Simulation summary

1. β-cadmium diphosphide: an optimally tuned hybrid (PBE-based) optimally tuned α_SR 21.4 %, spread Ω of the Wannier function used in the optimal tuning 2.17 Å²
2. Pd₄BeI (001) surface [I4/mmm]: RPBE H adsorption energy (RPBE) 0.00 eV
3. Li₃Ca₂PN₄ [P2₁]: DFT (r2SCAN) density 2.75 g/cm^3, cohesive energy of the solid 4.20 eV atom⁻¹
4. Al7CrTa16O48 [Cmmm]: DFT (r2SCAN) volume per atom 10.8 Å³ per atom
5. SrYbBe₄N₄ [I422]: hybrid DFT (HSE06) formation energy -1.11 eV atom⁻¹
6. SrNi [P63/mmc], (0001) surface, slab: large: RPBE H adsorption energy (RPBE) -0.49 eV, adsorption energy of CO calculated with the RPBE functional -0.41 eV, RPBE adsorption energy difference ΔE_H − ΔE_CO -0.08 eV
7. Mo3GaSi5 [Pnma], (001) surface: DFT (r2SCAN) specific surface energy 2.08 J m⁻²
8. Rb₄NaLa₂TaO₈ [Cmce]: hybrid DFT (HSE06) theoretical minimum vertical gap between the valence and conduction bands 4.30 eV